Calculated properties

Sr2As2O2Se3 (space group C2/m) was studied in PBEsol, where its polycrystalline transverse sound velocity equals 2.305 km/s and its Θ_D (elastic) equals 273.3 K.
Zn2CdS2Te (space group No. 44) was studied in PBEsol, where its polycrystalline transverse sound velocity equals 2.125 km/s and its Θ_D (elastic) equals 247.3 K.
Within HSE06, Cr2SrC2 (space group No. 139) is found to have a polycrystalline transverse sound velocity of 3.247 km/s and a Θ_D (elastic) of 438.2 K.
Co4Nb3TaGe4 (space group No. 215) was studied in LDA, where its polycrystalline transverse sound velocity equals 3.455 km/s and its Θ_D (elastic) equals 468.5 K.
Within r2SCAN, GaAu2Sr (space group No. 166) is found to have a polycrystalline transverse sound velocity of 1.578 km/s and a Θ_D (elastic) of 183.3 K.
PbSnGe4S2Te4 (space group No. 8) was studied in PBEsol, where its polycrystalline transverse sound velocity equals 2.086 km/s and its Θ_D (elastic) equals 232.9 K.
RhPtCu2Te8 (space group C2/m) was studied in PET-OMat-S (machine-learned potential), where its polycrystalline transverse sound velocity equals 1.586 km/s and its Θ_D (elastic) equals 177.7 K.
GaBiTeSe (space group Cm) was studied in PBEsol, where its polycrystalline transverse sound velocity equals 1.870 km/s and its Θ_D (elastic) equals 204.4 K.
BeK2RbCsAs2 (space group No. 160) was studied in PET-MAD-S 1.6 (machine-learned potential), where its polycrystalline transverse sound velocity equals 1.400 km/s and its Θ_D (elastic) equals 139.7 K.
Sn2Pb2TeS2Se (space group No. 8) was studied in PET-OMAD-S (machine-learned potential), where its polycrystalline transverse sound velocity equals 1.807 km/s and its Θ_D (elastic) equals 199.6 K.
Within PBEsol, Rb3KCl4F4 (space group No. 38) is found to have a polycrystalline transverse sound velocity of 1.722 km/s and a Θ_D (elastic) of 200.0 K.
Within PBEsol, Lu2Cu2S2TeSe (space group Cm) is found to have a polycrystalline transverse sound velocity of 2.033 km/s and a Θ_D (elastic) of 243.1 K.
Within PBEsol, Cu2Ba2STeSe (space group No. 8) is found to have a polycrystalline transverse sound velocity of 1.983 km/s and a Θ_D (elastic) of 225.6 K.
Fr2S3 (space group Cmc21) was studied in PBEsol, where its polycrystalline transverse sound velocity equals 1.069 km/s and its Θ_D (elastic) equals 108.8 K.
Within PBEsol, MgCa2Te2S (space group No. 71) is found to have a polycrystalline transverse sound velocity of 2.683 km/s and a Θ_D (elastic) of 296.3 K.
LiC2N2Br (space group No. 12) was studied in PBEsol, where its polycrystalline transverse sound velocity equals 2.267 km/s and its Θ_D (elastic) equals 296.6 K.
Al4Sc3YGe4 (space group No. 8) was studied in PET-MAD-S 1.6 (machine-learned potential), where its polycrystalline transverse sound velocity equals 3.423 km/s and its Θ_D (elastic) equals 427.6 K.
Within MACE-MPA-0 (machine-learned potential), Zr3HfLa4Ge4 (space group No. 12) is found to have a polycrystalline transverse sound velocity of 2.018 km/s and a Θ_D (elastic) of 227.0 K.
K3RbPo2 (space group No. 115) was studied in PBEsol, where its polycrystalline transverse sound velocity equals 1.280 km/s and its Θ_D (elastic) equals 116.5 K.
Sc2InAlN4 (space group Cmmm) was studied in r2SCAN, where its polycrystalline transverse sound velocity equals 5.243 km/s and its Θ_D (elastic) equals 776.3 K.
Ir4ZrHf3As4 (space group No. 215) was studied in PET-OMAD-S (machine-learned potential), where its polycrystalline transverse sound velocity equals 1.969 km/s and its Θ_D (elastic) equals 248.1 K.
WCa2Se5 (space group No. 5) was studied in PBEsol, where its polycrystalline transverse sound velocity equals 0.931 km/s and its Θ_D (elastic) equals 102.8 K.
Within PBEsol, Ga2In2ScN5 (space group No. 44) is found to have a polycrystalline transverse sound velocity of 3.193 km/s and a Θ_D (elastic) of 447.6 K.
Al4PAsSb2 (space group No. 38) was studied in SevenNet-0 (machine-learned potential), where its polycrystalline transverse sound velocity equals 2.469 km/s and its Θ_D (elastic) equals 279.8 K.
Within SOGGA, MgCaH2N2 (space group No. 58) is found to have a polycrystalline transverse sound velocity of 4.627 km/s and a Θ_D (elastic) of 728.0 K.
Ba2AgAuAsP (space group Cm) was studied in PET-OMat-S (machine-learned potential), where its polycrystalline transverse sound velocity equals 2.052 km/s and its Θ_D (elastic) equals 225.1 K.
Within PET-OMAD-S (machine-learned potential), W3MoV6 (space group No. 38) is found to have a polycrystalline transverse sound velocity of 1.970 km/s and a Θ_D (elastic) of 276.0 K.
Within PBEsol, Co3SiAl2 (space group P4/mmm) is found to have a polycrystalline transverse sound velocity of 4.034 km/s and a Θ_D (elastic) of 602.0 K.
HgAgCuSiTe4 (space group No. 82) was studied in PBEsol, where its polycrystalline transverse sound velocity equals 1.671 km/s and its Θ_D (elastic) equals 182.2 K.
Pb5SnTe6 (space group No. 162) was studied in PBEsol, where its polycrystalline transverse sound velocity equals 1.600 km/s and its Θ_D (elastic) equals 164.9 K.
K4Pd2S3O3 (space group Cm) was studied in SevenNet-l3i5 (machine-learned potential), where its polycrystalline transverse sound velocity equals 2.059 km/s and its Θ_D (elastic) equals 252.8 K.
Within LDA, PbAg4SiS6 (space group No. 8) is found to have a polycrystalline transverse sound velocity of 1.590 km/s and a Θ_D (elastic) of 191.8 K.